Simulation summary

* Lu4As2O9 in No. 1: r²SCANh ε_inf 3.43, frequency of the softest optical mode at the Brillouin-zone center 51 cm-1, highest zone-centre vibrational frequency including the LO shift 778 cm-1
* γ-In2Se3: r²SCAN+rVV10 with independent particles and HSE06's gap spread in the absorption edge across light polarizations 0.12 eV, independent-particle electronic dielectric constant 6.86, photovoltaic efficiency limit for an absorber thickness of 500 nm 19.8 %, absorption coefficient at 589 nm 0.98 per μm [measured: In2Se3 (phase not stated): electronic permittivity 9.53]
* NiCu7 in No. 225: r²SCAN G-modulus 64 GPa, Young's modulus of elasticity 170 GPa
* Ag2CuFeO4 in No. 10: r²SCAN+U G-modulus 40 GPa, Young's modulus of elasticity 111 GPa